crystal & symmetry & system & functional & remark & result & lab value \\
\hline
PbGeCl4 & R-3m & - & PBE & - & lowest q = 0 optical phonon frequency ν_opt (minus sign if imaginary) -108.6 cm⁻¹ & - \\
rutile SnO2 & #136 & - & r2SCAN & - & density ρ 6.902 g/cm3; nearest-neighbor distance averaged over all atoms 2.059 angstrom; a-axis lattice constant 4.760 angstrom; lattice parameter c 3.201 angstrom; shortest Sn–X distance (X any atom) 2.059 angstrom & density 7 g/cm³ (cassiterite, synthetic), a = 4.738, c = 3.188 Å (rutile, 299 K, X-ray diffraction) \\
monoclinic ordered Sn0.4Ge0.6 & #8 & under biaxial strain of +1.5% in the (001) plane & PET-MAD-S 1.6 (machine-learned potential) & - & V/N 28.3 Å3/atom & - \\
HfZr3O8 & Pmm2 & - & r2SCAN+D3(BJ) & - & calculated VBM–CBM gap 4.14 eV & - \\
hcp Rh & P63/mmc & +1.6% uniaxial strain along [11-20] & PET-OMat-S (machine-learned potential) & without LO-TO splitting & highest-frequency Γ mode without LO–TO splitting 246 cm⁻¹ & - \\
trigonal ordered GaP0.5As0.5 & #156 & under biaxial strain of -1.5% in the (0001) plane & PET-OMAD-S (machine-learned potential) & - & V/N 20.9 Å3/atom & - \\
Ni4GeSi3 & P21 & -4.5% biaxial strain in the (001) plane & PBEsol & - & a-axis lattice constant 4.970 angstrom; unit-cell parameter b 5.344 angstrom; lattice parameter c 7.115 angstrom; density ρ 6.882 g/cm3; nearest-neighbor distance averaged over all atoms 2.269 angstrom; shortest Si nearest-neighbour distance 2.249 angstrom & - \\
Ba2HfTiSe6 & P-3m1 & - & SevenNet-l3i5 (machine-learned potential) & without LO-TO splitting & highest-frequency Γ mode without LO–TO splitting 242 cm⁻¹ & - \\
hexagonal TaTiS2Se2 & #187 & - & PBE+D3(BJ) & - & mean density of states in a window of roughly ±0.2 eV centred on E_F 0.481 states/eV per atom & - \\
rhombohedral Ti3VO6 & #146 & +2.25% [11-20] uniaxial strain, lateral dimensions fixed & PBEsol & - & calculated VBM–CBM gap 0.00 eV & - \\
cubic ordered CsTa0.5Nb0.5O3 & #225 & - & MACE-MPA-0 (machine-learned potential) & - & V/N 14.4 Å3/atom & - \\
rhombohedral NaNO3 & #160 & - & GW (G0W0 from PBE) & - & calculated lowest direct bandgap 6.457 eV & - \\
rhombohedral ordered In0.2Ga0.8As0.2Sb0.8 & #160 & - & PET-OMat-S (machine-learned potential) & - & Voigt–Reuss–Hill shear modulus 24.91 GPa; VRH Young's modulus 62.66 GPa; C11 78.45 GPa; C12 26.95 GPa; C13 21.80 GPa; C33 90.06 GPa & - \\
monoclinic Ir3Ni5Ge2Si6 & #6 & under biaxial strain of +2% in the (001) plane & PBE & - & V/N 13.8 Å3/atom & - \\
Hf2Zr3Ti3N8 & P2/m & -4.5% biaxial strain in the (001) plane, other dimensions held & SevenNet-l3i5 (machine-learned potential) & - & E_strain 100.7 meV/atom; half-trace of the in-plane stress tensor (compression negative) -37.29 GPa & - \\
InBN2 & P-6m2 & - & rev-vdW-DF2 & - & mean density of states in a window of roughly ±0.2 eV centred on E_F 0.107 states/eV per atom & - \\